KCuGaF6 in P4/nmm by r²SCAN+rVV10 => largest atomic moment 0.72 μB, magnetisation 0.00 T, lead of parallel spins over the best other order -111.8 meV per magnetic atom
MnSO4 in I-4 by r²SCAN+U => largest atomic moment 4.12 μB, magnetisation 0.00 T, lead of parallel spins over the best other order -3 meV per magnetic atom [experiment: MnSO4 (CrVO4 type): ordered moment 4.8 μB (for Mn, neutron diffraction)]